Calculated properties

atomic hydrogen adsorbed on molybdenum (110) with hydrogen preadsorbed at 9.1 atoms/nm², slab area 1.75 × 10⁻¹⁴ cm² per cell by optB88-vdW//rev-vdW-DF2 (remark: the same calculation in rev-vdW-DF2 missed its lab check on clean surfaces; the clean surface's cell may differ in width) → adsorption energy difference from the bare surface (positive if weaker) -0.03 eV
H2 adsorbed on Rh(111) precovered with 4.0 Cl per nm², 1.01 nm² cell by rev-vdW-DF2 (remark: this method missed its lab check on clean surfaces; it may split as it lands) → adsorption energy difference from the bare surface (positive if weaker) 0.13 eV
Ru(cyclo[CH2CHCHCHCHCH]) adsorbed on Ru(0001) precovered with 9.8 O per nm², slab area 1.02 × 10⁻¹⁴ cm² per cell by r²SCAN+rVV10//rev-vdW-DF2 (remark: the same calculation in rev-vdW-DF2 missed its lab check on clean surfaces; it binds differently on the clean surface) → adsorption energy difference from the bare surface (positive if weaker) 0.47 eV